Calculated properties

According to r2SCAN+U, BaMnVF7 [C2/c] has a volume of 13.3 Å³ per atom.
At the r²SCAN level, RbGd2F7 [Cmmm] shows a volume of 18.1 Å³ per atom.